DFT results

HSE06 predicts that a Si dangling bond (backed by two O and one Si) with added Cl near the interface of SiO2 on Si0.75Ge0.25(110) strained to Si (1.4 Å into the amorphous SiO2 from interface 1) (remark: one site in one model; the site was built around H, so may be tight; a lower structure may be missing; not checked against measurements) has a binding energy (positive if bound) relative to a free Cl atom (charge 0 before and after) of 4.04 eV, a binding energy (positive if bound) relative to a free Cl atom (Fermi level at the VBM of Si0.75Ge0.25) of 3.69 eV, a binding energy (positive if bound) relative to a free Cl atom (Fermi level at mid-gap of Si0.75Ge0.25) of 4.04 eV and a binding energy (positive if bound) relative to a free Cl atom (Fermi level at the CBM of Si0.75Ge0.25) of 4.04 eV.
HSE06-D3(BJ)//r2SCAN+rVV10 gives the etch step (*O)3Ti(OH) + HF(g) + H2O(g) → (*O)3TiF + H2O(g) + H2O(g) (HF replacing OH, with H2O as the proton's relay; Ti in place of the reacting Si atom) on hydroxylated α-cristobalite SiO$_2$(101) (4.9 OH/nm², single silanols) (supercell cross-section 1.63 nm²) (remark: the saddle covers only a later part of the step) a theoretical gap of the thin slab with its surface states (at the transition state) of 6.03 eV.
ωB97M-V//ωB97X-D3(BJ) gives the gas-phase dissociation WF6(NMe3) → WF6 + NMe3 (remark: not checked against measurements) a bond dissociation energy at 0 K of 0.50 eV.
r2SCAN + transition-state theory with r2SCAN vibrations gives the Mo vacancy on Al/Mo-terminated A15 Mo3Al(100) (most stable bulk-truncated termination) (remark: this method missed its lab check on pure metals' adatoms; a lower path may exist; may include the magnetism of the slab's underside; uses lower magnetic states in which it wasn't relaxed; this ideal face wouldn't be stable in equilibrium) a log10 of the defect's own diffusion coefficient in cm²/s at 300 °C (along the faster of two perpendicular surface axes) of -13.8, a log10 of the surface mass-transport diffusivity δD in cm³/s at 100 °C (along the faster of two perpendicular surface axes, stoichiometric crystal) of -42.5, a log10 of the surface mass-transport diffusivity δD in cm³/s at 300 °C (along the faster of two perpendicular surface axes, stoichiometric crystal) of -30.8 and a log10 of the surface mass-transport diffusivity δD in cm³/s at 400 °C (along the faster of two perpendicular surface axes, stoichiometric crystal) of -27.5.
harmonic transition-state theory on rev-vdW-DF2 predicts that the reaction Al(N(CH3)2)(Cp)* → Al(N(CH3)2)* + (Cp)* on Al-terminated Al3Ta(110) (remark: this method missed its lab check on barriers) has a log10 of the forward rate constant in s⁻¹ (200 °C) of -0.7, a log10 of the forward rate constant in s⁻¹ (300 °C) of 1.6, a log10 of the forward rate constant in s⁻¹ (400 °C) of 3.3 and a log10 of the backward rate constant in s⁻¹ (300 °C, per site at unit coverages) of 7.0.
HISS predicts that the Te$_{\mathrm{Si}}$ defect in diamond cubic silicon (spin state with total moment 1 μB for defect charge +1 and 0 μB for defect charge 0) has a mass-weighted displacement ΔQ between the charge states (+1/0) of 0.29 amu^½ Å and a largest displacement of an atom between the charge states (+1/0) of 0.02 Å.
PBEsol predicts that the hcp Ru(0001) / Os2Al3-type Os2Al3(110) junction (from bottom to top, interface supercell of 15:3 surface cells, strain no more than 1.3%, close-packed rows 26° off those of the crystal before) (remark: the same calculation in r2SCAN missed its lab check; an idealized interface) has a work of adhesion (between the lower Ru and the upper Os2Al3) of 4.54 J/m².
r2SCAN+rVV10 with HSE06 band edges + a hydrogenic model with r2SCAN's band mass gives the Zn$_{\mathrm{In}}$ defect in ZB indium phosphide (under the most favourable growth conditions for the dopant, Δμ_Zn = -0.17 eV and Δμ_In = -0.33 eV relative to the elemental phases) (remark: not checked against measurements) a formation energy with Fermi level at valence band top (charge 0) of 0.96 eV.
HSE06 predicts that self-trapped holes (a peroxide at charge +2) in amorphous In-Zn oxide (In:Zn = 1:2) (on atoms within a few Å of an O site at the top of the valence band, originally bonded to Zn at 1.87 Å, Zn at 1.90 Å, Zn at 1.92 Å, Fermi level at the conduction band minimum, against the perfect film) (remark: a learned potential made the glass; not checked against measurements, and a related check on crystals missed; a single hole may be bound too weakly; one site in one model) has a formation energy (charge +1) of 1.60 eV.
rev-vdW-DF2 gives CH$_3$C(CH)NCHCHNC(CH)CH$_3$ adsorbed on the Al/Ni-terminated NiAl(110) surface a shortest bond from adsorbate C to surface Ni of 2.00 Å, a shortest bond from adsorbate C to surface Al of 2.09 Å, a shortest bond from adsorbate N to surface Al of 1.94 Å, a longest C-C bond length within the adsorbate of 1.50 Å and a longest C-N bond length within the adsorbate of 1.40 Å.
r2SCAN gives the B$_{\mathrm{i}}$ defect in Ni$_3$Al (trinickel aluminide) in Pm$\bar{3}$m (B at its preferred site, with 6 Ni in its coordination shell) (remark: run without spin, though r2SCAN would give the crystal moments) a Bader charge of B of -0.12 e and a Bader volume of B of 6.1 Å³.
rev-vdW-DF2 gives iodine incorporated at one Si lattice site 0.5 Å beneath the Si-terminated (112) surface of MoSi$_2$ (tetragonal) (relaxed I position: off-site) a height of I above the clean surface's top atoms of 1.27 Å, a displacement of I from the lattice site of 2.00 Å, a distance from I to the nearest Si of 2.62 Å, a distance from I to the nearest Mo of 2.90 Å, a Bader charge of I of -0.37 e and a largest displacement of a host atom of 0.35 Å.
rev-vdW-DF2 predicts that an ordered monolayer of the phosphonic acid C12H11O3P (R-PO(OH)2 → RPO3H* + ½ H2, R = biphenyl-4-yl) on bare (100) surface of TiN (molecules packed at 4.48 per nm², 2 to a cell) (remark: not checked against measurements) has a reaction energy per molecule (from the uncoated surface and the gas, negative if favourable) of -3.57 eV, a reaction energy per area (from the uncoated surface and the gas, negative if favourable) of -16.0 eV/nm² and a work function of the uncoated surface of 3.19 eV.
rev-vdW-DF2//r2SCAN+rVV10 gives (cyclopentadienyl)tris(dimethylamido)hafnium adsorbed on a full inhibitor layer of pyridine (bound by pyridine → C5H4N* + ½ H2; 4.7 per nm²) on clean (111) facet of Cu (simulation cell cross-section 1.48 nm²) (remark: not checked against measurements) a molecular adsorption energy (negative if bound) of -0.55 eV.
r2SCAN+rVV10 predicts that polar o-HfO$_2$ with 3.12% of the cations replaced by Ba and 1.56% of the O sites left vacant as compensation ((001)-oriented film at +2% biaxial strain, single Hf$_{31}$BaO$_{63}$ special quasirandom structure) has a volume per cation site of 34.39 Å³, a mean polar displacement of the anions from their fluorite sites of 0.263 Å and a mean in-plane stress (positive if tensile) of 8.0 GPa.
PBE0-D3(BJ)//ωB97M-V predicts that the gas-phase reaction AlMe2(NEtMe) → AlMe2(NHMe) + C2H4 (remark: not checked against measurements) has an activation enthalpy at 298 K (one step) of 288.0 kJ/mol.
ωB97X-D3(BJ) predicts that gaseous Pt(CH3O)(CH3)2Cp has a dipole moment of 3.40 D.
rev-vdW-DF2 predicts that an ordered monolayer of the silanetriol C4H12O3Si (O-H* + R-Si(OH)3 → O-Si(OH)2R* + H2O, R = butyl) on OH-terminated α-Al$_2$O$_3$(0001) with a bridging OH density of 15.3 nm⁻² (remark: not checked against measurements; the silanes aren't cross-linked; a small difference, which magnifies errors) has a reaction energy per added molecule (on going from 3.41 to 5.11 per nm², negative if favourable) of 0.7 eV.
binary-encounter-Bethe (BEB) theory on Hartree-Fock orbitals with an ωB97M-V threshold gives gaseous NbCl5(CO) (name: carbonylpentachloroniobium) (remark: not checked against measurements; Hartree-Fock's electronic state may differ from DFT's) a total electron-impact ionization cross section at 12 eV of 0.126 Å², a total electron-impact ionization cross section at 15 eV of 1.65 Å², a total electron-impact ionization cross section at 20 eV of 6.43 Å², a total electron-impact ionization cross section at 30 eV of 13.3 Å², a total electron-impact ionization cross section at 50 eV of 19.1 Å² and a total electron-impact ionization cross section at 70 eV of 20.4 Å².
ωB97M-V//PBE0-D3(BJ) predicts that gaseous Co(dmap)3 (dmap: 1-dimethylamino-2-propoxo) (remark: a ground state's spin is unsure) has an energy of the quintet relative to the triplet of 4.3 kJ/mol and an energy of the broken-symmetry singlet relative to the triplet of 26.5 kJ/mol.
LAK on r2SCAN geometries predicts that an O atom (bonded to 3 In and 1 Ga; 3.82 Å from the defect) at interstitial H (charge +1; as a hydroxyl; nearest metals Zn at 2.5 Å, Zn at 2.6 Å, In at 2.7 Å, Zn at 2.9 Å and Zn at 3.0 Å) in amorphous InGaZnO$_4$ generated with a cooling rate of 3 K/ps (remark: such values missed their lab check; a learned potential made the glass; the sign means little, as η is near 1) has a quadrupole coupling C_Q of ¹⁷O of -2.12 MHz.
r2SCAN ΔSCF on r2SCAN+rVV10 geometries gives an O atom (bonded to C, and to Si of the surface) of intact adsorbed acetic acid on bare β-Si3N4(0001) (coverage 0.67 per nm²) (remark: not checked against measurements; the surface is metastable, as it has a lower form; at best metastable, as a reacted form is lower) a core-level O 1s binding-energy shift (relative to O bonded to C in gaseous AcOH) of -0.83 eV, an initial-state part of the O 1s shift (relative to O bonded to C in gaseous AcOH) of 0.89 eV and a final-state (screening) part of the O 1s shift (relative to O bonded to C in gaseous AcOH) of -1.72 eV.
B3LYP-D4/C-PCM gives the attack of water on Si(OH)$_3$-OTi(OH)$_3$ (a cluster representing titanium silicate) that breaks the Si–O bond in aqueous solution (pure water, 3 explicit water molecules added, via the associative pathway) (remark: this method missed its lab check; the metal has fewer neighbors than in many solids, so may react far more easily than its film; the metal may hold too few waters; forms with a further bridge, which can be much lower, were left out) a Gibbs energy rise at 25 °C (between the two points that set ωB97M-V's barrier) of 60.5 kJ/mol.
r2SCAN+rVV10 predicts that the reaction Sn-O + HF → Sn-F + H-O of one molecule with one Sn-O bond in amorphous SnO2 (at one 1.93 Å bond picked for a low transition state, with the attacked Sn bonded to 5 O, and the leaving O to 2 Sn at an angle of 141° to the bond, in the product) (remark: a learned potential made the glass; other bonds change too; the molecule falls apart with no barrier; the attacked bond doesn't fully break) has a Bader charge of the attacked Sn of 2.60 e, a Bader charge of the leaving O of -1.32 e, a Bader charge of the molecule's F of -0.78 e and a Bader charge of the transferred H of 0.67 e.